| Formula | Symmetry | Case | Theory | Remark | Result | observed |
|---|---|---|---|---|---|---|
| BaYTa₂N₅ | P4/mmm, no. 123 | - | HSEsol | - | magnetic moment 0.00 Bohr magnetons per atom | - |
| Li₈Cu₃ZnGe₄ | P4̄3m, no. 215 | - | r²SCAN+rVV10 | - | cell volume per atom 13.1 A^3/atom | - |
| GdMnCu₄(010) | Cmmm, no. 65 | - | r2SCAN | - | E_surf 1.49 J m⁻² | - |
| cubic Y₂O₃ | - | temperature: 300 | HSE06 | - | κL along c at 300 K (HSE06, phonon BTE) 12.93 W/mK | thermal conductivity = 14 W/(m K) (cubic, polycrystal, 300 K) |
| YNbB₄ | Pmmm, no. 47 | - | r2SCAN | - | cell volume per atom 10.5 A^3/atom | - |
| TlInSe₂ | R3m, no. 160 | - | HSE06+D3 | - | formation energy from the elements -0.61 eV per atom | - |
| MgIn₂Se₂S₂ | P2/m, no. 10 | - | r²SCAN+rVV10 | - | formation energy from the elements -0.91 eV per atom | - |
| Ti2CuSn4 | P4/mbm | - | r2SCAN | - | formation energy from the elements -0.13 eV per atom | - |
| IrTe2 | P-3m1 | - | optB86b-vdW | - | formation energy from the elements -0.23 eV per atom | - |
| GeAs(331) | Fm3̄m, no. 225 | - | PBEsol | - | vacuum work function 4.73 eV | - |
| FeThTe | F-43m | - | r2SCAN | - | largest atomic magnetic moment 0.75 μ_B; magnetization 0.00 T; min(E_non-FM) − EFM -3 meV per magnetic atom | - |
| Cd2ZnS3 | Imm2 | - | r2SCAN | - | DOS effective mass of electrons mde 0.17 mₑ; DOS effective mass md* for holes 1.23 mₑ; closest approach in energy of the next band to the lowest conduction band in the vicinity of the CBM 2.58 eV; lightest principal electron mass 0.17 mₑ; effective electron mass mn* in the direction of largest mass 0.18 mₑ; energy separation between the CBM and the opposite-spin conduction band edge 0.00 eV | - |
| Ta₂Si₂P₅ | R3m, no. 160 | - | r²SCAN+rVV10 | - | formation energy from the elements -0.51 eV per atom | - |
| Sr₃Nb₄O₈Te | P2₁/m, no. 11 | - | PBEsol | - | modulus of rigidity (G) 56 GPa; modulus of elasticity 145 GPa | - |
| cinnabar (HgS) | P3₁21, no. 152 | - | r²SCAN+rVV10 | - | calculated density 8.11 g/cc; cohesive energy of the solid 2.15 eV per atom | density = 8.1 g/cm³ (trigonal, red, 293 K); HgS (phase not stated): cohesive energy = 391 kJ/mol (heats of formation) |
| RbCuO | I4/mmm, no. 139 | temperature: 300 | r²SCAN+U | - | κph ∥ c (300 K, BTE, r2SCAN with Hubbard U) 2.06 W/mK | - |
| CaScTaNbO3N3 | R3 | (0001) surface | r2SCAN | - | E_surf 1.57 J m⁻² | - |
| Tl₃TaS₂ | P6̄m2, no. 187 | - | r²SCAN+rVV10, for the best-conducting or the mean polarisation | above a zero of ε1 at 4.67 eV that is too damped to count | lowest plasmon resonance energy (max-conductivity or avg. polarization) 10.46 eV | - |
| NbPtGa | F4̄3m, no. 216 | - | r2SCAN | - | formation energy from the elements -0.72 eV per atom | - |
| PbBiMnO₄ | P2₁, no. 4 | - | r²SCAN+U | - | theoretical band gap Eg 0.73 eV | - |
| HfTe₄ | P4/mcc, no. 124 | - | r²SCAN+rVV10 | - | magnetic moment 0.00 Bohr magnetons per atom | - |
| YS₂(110) | P4/nmm, no. 129 | - | r²SCAN+rVV10 | - | E_surf 0.70 J m⁻² | - |
| Mo₃Te₃I | R3̄, no. 148 | - | r2SCAN | - | modulus of rigidity (G) 16 GPa; modulus of elasticity 42 GPa | - |
| Sr₂Nd₄Y₂Bi₄O₆Te | I4mm, no. 107 | - | r2SCAN | - | polarization-dependent reflectance difference (633 nm) 29 points; CIELAB a* − b* 44 | - |